Calculated properties

DFT-PBE predicts that lithium orthoantimonate (Li$_{3}$SbO$_{4}$) (space group P2/c, #13) has a formation enthalpy of -1.8 eV per atom. DFT-r2SCAN predicts that KBaLu(BO3)2 (space group R3m) has a formation enthalpy of -3.0 eV per atom. As measured, LiBO2 (P21/c) has a formation enthalpy of -246.7 kcal/mol (298 K). r²SCAN+rVV10 predicts that α-lithium metaborate (spin polarisation off) has a formation enthalpy of -2.6 eV per atom. DFT-HSE06 predicts that BaYCuTe3 (space group Cmcm) has a formation enthalpy of -1.5 eV per atom. r²SCAN+rVV10 predicts that CsAl2F7 (space group P6/m) has a formation enthalpy of -3.8 eV per atom. DFT-r2SCAN gives Cu$_{2}$ZnTcO$_{6}$ (space group Fmmm, #69) a formation enthalpy of -1.2 eV per atom. DFT-r2SCAN gives Sr$_{3}$O$_{2}$I$_{2}$ (space group Pnma, #62) a formation enthalpy of -2.5 eV per atom. r²SCAN+rVV10 gives Rb9Mn2Se4Br5 (space group I4/mmm) a formation enthalpy of -1.6 eV per atom. DFT-PBE predicts that CsAuI$_{2}$Cl (space group I4/mmm, #139) has a formation enthalpy of -0.9 eV per atom. r²SCAN+rVV10 predicts that Li2SrSb2 (space group P4/nmm) has a formation enthalpy of -0.9 eV per atom. r²SCAN+rVV10 predicts that Pd$_{2}$BrCl$_{3}$ (space group P$\bar{1}$, #2) has a formation enthalpy of -0.6 eV per atom. r²SCAN+rVV10 gives K$_{2}$GdF$_{5}$ (space group Cmcm, #63) a formation enthalpy of -3.7 eV per atom. r²SCAN+rVV10 predicts that Li2Mg4NiMnO8 (space group C2/m) has a formation enthalpy of -2.4 eV per atom. DFT-PBE predicts that Mn5Ge3C (space group P63/mcm) has a formation enthalpy of 0.0 eV per atom. DFT-r2SCAN predicts that K4Li2Pr4Bi5 (space group P-3m1) has a formation enthalpy of -0.8 eV per atom. r²SCAN+U gives NiVCl6 (space group R3) a formation enthalpy of -1.1 eV per atom. DFT-r2SCAN predicts that CsSn (space group I41/a) has a formation enthalpy of -0.4 eV per atom. DFT-r2SCAN gives Gd$_{6}$Ir$_{2}$Al (space group Immm, #71) a formation enthalpy of -0.6 eV per atom. r²SCAN+rVV10 gives Ag2HgSnTe4 (space group I-4) a formation enthalpy of -0.1 eV per atom. DFT-r2SCAN predicts that K$_{4}$LiIO$_{6}$ (space group C2/m, #12) has a formation enthalpy of -1.4 eV per atom. DFT-r2SCAN gives Ac$_{3}$Pt$_{4}$Ge$_{4}$ (space group C2/m, #12) a formation enthalpy of -1.1 eV per atom. DFT-r2SCAN predicts that GdFe$_{6}$Al$_{6}$ (space group Immm, #71) has a formation enthalpy of -0.3 eV per atom. r²SCAN+rVV10 predicts that Zn$_{4}$MnN$_{4}$F (space group I$\bar{4}$, #82) has a formation enthalpy of -0.6 eV per atom. r²SCAN+U predicts that BaMnFe$_{4}$O$_{8}$ (space group P3, #143) has a formation enthalpy of -1.9 eV per atom.